First-principles data

FeBaSi₂O₆ (I4/m, no. 87) | r2SCAN+U | mass density: 4.01 g/cm³
NiAs-type VS | PBE | rigidity modulus: 123 GPa | tensile modulus: 295 GPa
ZrScSiP (Pmmn, no. 59) | r²SCAN | mass density: 4.41 g/cm³ | energy of cohesion: 5.73 eV/atom | density of states at the Fermi level: 0.405 per eV per atom
LuSeCl (Pmmn, no. 59) | HSE06 | computed bandgap: 3.06 eV
Fe₂UP₂ (I4/mmm, no. 139) | r²SCAN | E_form: -0.75 eV/atom
GaMnLi₄Sb₃ (Pmmn, no. 59) | r2SCAN+rVV10 | E_form: -0.50 eV/atom
HfCuKSe₃ (Cmcm, no. 63), gap: HSE06, wavelength: 589, thickness: 500 | r2SCAN+rVV10 with independent particles and HSE06's gap | IPA optical dielectric constant: 7.84
TiCs₂I₄Br₂ (I4/mmm, no. 139) | r2SCAN+rVV10 | E_form: -1.47 eV/atom